formula & symmetry & system & functional & bond length P-Re (at the defect) [Å] \\
\hline
2H-WSe2 & P63/mmc & P on Se's site next to Re on W's site, 2H polytype, at the measured lattice, charge 0, Cs symmetry & RPBE & 2.437 \\